Calculated properties

Formula, Space group, Theory, Remark, E_form [eV per atom]
Ga4Se5S, Cm, PET-MAD-S 1.6 (machine-learned potential), -, -0.71
Zr3Sr2O8, C2/m, DFT (PBEsol), doubtful: two programs disagree under PBEsol, -3.36
V4NbHf, F-43m, hybrid DFT (HSE06), -, 0.01
SrCdOTe, Cmc21, DFT (PBEsol), -, -1.49